Calculated properties

1. ordered Mg0.5Cd0.5Se in Amm2: PBEsol median energy of the optical transitions 5.269 eV
2. SrCrO4 in Pnma: r2SCANh median energy of the optical transitions 7.165 eV
3. stillwellite-type BO5PSr in P3221: PBEsol median energy of the optical transitions 12.48 eV
4. ordered Sr0.5Ca0.5ZrO3 in P4/mmm: mTASK median energy of the optical transitions 10.27 eV
5. Kr in Fm-3m, at 6 GPa: BEEF-vdW median energy of the optical transitions 12.88 eV
6. TlSe-type InTe, +1.6% uniaxial deformation along [001]: BEEF-vdW median energy of the optical transitions 2.745 eV, energy relative to the unstrained cell 1.155 meV/atom, uniaxial stress, positive in tension 0.667 GPa
7. Al2NP in Amm2: r2SCAN+rVV10 median energy of the optical transitions 4.995 eV
8. HfLaO6Sb in P312, -1% (11-20) biaxial strain: PBEsol median energy of the optical transitions 8.511 eV, energy relative to the unstrained cell 1.866 meV/atom, mean in-plane stress, positive in tension -1.919 GPa
9. TlVBr6 in F-43m: PBEsol median energy of the optical transitions 1.231 eV
10. YLuAl2O6 in P-3m1: SG4 median energy of the optical transitions 10.02 eV
11. CuSe3ThTl in Cmcm: r2SCAN median energy of the optical transitions 4.798 eV
12. CdGeO5Sc2 in P3m1, with the lattice vectors of Sc2ZnGeO5: r2SCAN+rVV10 median energy of the optical transitions 6.486 eV
13. BaO12Sc2Te4 in P-1, -3.6% uniaxial deformation along [100]: r2SCAN median energy of the optical transitions 7.782 eV, energy relative to the unstrained cell 4.936 meV/atom, uniaxial stress, positive in tension -2.310 GPa
14. POCl3 in Pmn21: mBJ median energy of the optical transitions 12.66 eV
15. CdO7Si2Zr in C2: optB86b-vdW median energy of the optical transitions 9.737 eV
16. CdSnTe4Zn2 in I-4: r2SCAN median energy of the optical transitions 3.903 eV